{"compound": "tetragonal CdSe", "space_group": "P42/mnm", "system": "(101) face, 11.2 Å film", "method": "HISS", "remark": "doubtful: it includes the strain energy of another functional's geometry", "surface energy [J/m2]": 0.36}